DFT results

Compound	Symmetry	Case	Method	Remark	Surface energy γ [J/m^2]	measured
ζ-Nb4C3(11-20)	-	6.2 Å thin film	r2SCAN	-	3.26	-
half-Heusler TiCoSb(110)	-	10.4 Å thin film	r2SCAN	-	1.92	-
indium oxide In2O3	C2/m	(100) surface, 11.6 Å thin film	CHGNet 0.3.0 (machine-learned potential)	-	0.56	-
ordered Mg0.8Zn0.2O(100)	C2/m	4.3 Å thin film	MACE-MPA-0 (machine-learned potential)	-	2.68	-
intermetallic Zr4CoAu(100)	I422	10.0 Å thin film	PBE	-	1.67	-
RuIrGeSi(110)	P4mm	8.2 Å thin film	AM05	doubtful: it includes the strain energy of another functional's geometry	1.44	-
ordered Ga0.5Al0.5P0.5Sb0.5(11-20)	P3m1	8.2 Å thin film	CHGNet 0.3.0 (machine-learned potential)	-	0.28	-
W2MoSi6	C2/m	(100) surface, 11.8 Å film	SevenNet-0 (machine-learned potential)	-	1.74	-
ordered Hf0.5Ti0.5N(10-10)	P-3m1	10.5 Å thin film	r2SCAN	doubtful: it includes the strain energy of another functional's geometry	1.87	-
h-BN-type MgO(0001)	-	12.7 Å thin film	rigid-ion Morse (force field)	-	0.88	MgO (Fm-3m): mean surface energy 1 J/m² (298 K)
MgZn2Te3	P3m1	(11-20) surface, 8.9 Å film	SevenNet-0 (machine-learned potential)	-	0.24	-
PbCdS2	R-3m	(11-20) surface, 6.0 Å film	PET-MAD-S 1.6 (machine-learned potential)	-	0.58	-
ordered In0.5Ga0.5N(010)	R-3m	4.8 Å thin film	PBEsol	doubtful: it includes the strain energy of another functional's geometry	1.88	-
ordered In0.4Ga0.2Al0.4As(11-20)	R3m	8.3 Å thin film	PBEsol	-	0.61	-
sodium copper oxide Na2CuO2	Immm	(010) surface, 4.5 Å thin film	RPBE	doubtful	0.64	-
Si2C	Imm2	(100) surface, 8.1 Å film	PBE	-	1.56	-